Computed values

Formula, Space group, Functional, Energy of formation [eV/atom]
YHfGe, P4/nmm, WC, -0.72